When Cu3Au-type TiPt3 (at 12 GPa) is calculated with hybrid DFT (HSE06) (remark: without LO-TO splitting), the highest optical phonon frequency at Γ is 194 cm^-1.
We ran DFT (r2SCAN) on Ni2In-type MnCoGe (uniaxial [11-20] strain of +1.5%) (remark: without LO-TO splitting) and found that its highest optical phonon frequency at Γ is 302 cm^-1.
We ran WC on CuSbS (C2/m) (at 3 GPa) and found that its density of states within about 0.2 eV of the Fermi energy is 0.625 states/eV per atom.
When Ga2Ge2O7 (C2/m) (fixed Sc2Ge2O7 cell) is calculated with DFT (LDA), the calculated bandgap energy is 1.43 eV.